DFT results

| formula | case | theory | remark | result |
|---|---|---|---|---|
| amorphous SiO2 with 4.1 OH/nm² | MoO2Cl2 adsorbed on a full inhibitor layer of butyltrihydroxysilane (bound by Si(nBu)(OH)3 + H* → SiC4H11O2* + H2O; 2.8 per nm²), 1.45 nm² periodic slab, gas held at 10 Pa | transition-state theory on rev-vdW-DF2//r2SCAN+rVV10 | not checked against measurements; one patch of a glass that a learned potential made; the slab has a lower form; with estimated vibrations | log10 of the equilibrium fractional coverage by the intact molecule, ignoring reactions (400 °C) -8.0 |
| amorphous InGaZnO4 (a-InGaZnO4) | O atom (bonded to 1 In, 1 Ga and 1 Zn; to 1 In, 1 Ga and 2 Zn without the defect; 1.86 Å from the defect) at interstitial H (charge -1; as a hydroxyl; nearest metals Ga at 2.2 Å, Zn at 2.4 Å, Ga at 2.4 Å, In at 2.9 Å and Ga at 3.0 Å) | LAK on r2SCAN geometries | such values missed their lab check; a learned potential made the glass; metals trap two of the electrons, and in HSE06 such forms are almost never as stable as charge +1; includes a lasting rearrangement of the glass | quadrupole coupling C_Q of ¹⁷O 4.23 MHz |